First-principles data

Task: estimate the PET-OMat-S+D3(BJ) (machine-learned potential) result for tetragonal TlHg2AgTe4 (I-42m).
Answer: second-order elastic constant C44 18.39 GPa, Poisson's ratio (Hill) 0.353, polycrystalline longitudinal elastic wave velocity v_l 2.753 km/s, aggregate shear-wave velocity V_S 1.313 km/s and θ_D from elastic constants 134.4 K

Task: estimate the GGA-PBEsol result for orthorhombic In2GaZnAu4La2 (C222).
Answer: formation energy -0.59 eV atom⁻¹